DFT results

Q: What does RPBE//rev-vdW-DF2 give for SiH3Cl adsorbed on a silicon-terminated TaSi2(10-12) slab precovered with 6.5 iodine atoms per nm² (supercell area of 1.53 nm²) (remark: a rough estimate, and no saddle; the path's top lies elsewhere)?
A: The molecular penetration barrier of the covering layer, gas-phase reference is 2.62 eV.

Q: What does r²SCAN+rVV10//rev-vdW-DF2 give for TaCl5 on Al-terminated Al3Ta(110) with 3.6 preadsorbed CH3CH(CH2)CH3 per nm² (supercell area of 1.4 nm²) (remark: a rough estimate, and no saddle; the path's top lies elsewhere)?
A: The molecular penetration barrier of the covering layer, gas-phase reference is 0.64 eV.

Q: What does r²SCAN+rVV10//rev-vdW-DF2 give for Si2H6 adsorbed on Si-terminated Mo3Si(110) precovered with 7.4 Br per nm² (1.35 nm² cell) (remark: a rough estimate, and no saddle; the path's top lies elsewhere)?
A: The molecular penetration barrier of the covering layer, gas-phase reference is 0.62 eV.

Task: estimate the r²SCAN+rVV10//rev-vdW-DF2 result for adsorbed WO2Cl2 on the Si-terminated tetragonal-phase WSi2(112) slab with a preadsorbed CH3 coverage of 4.8 nm⁻² (supercell area of 1.24 nm²) (remark: a rough estimate, and no saddle).
Answer: molecular penetration barrier of the covering layer, gas-phase reference 0.37 eV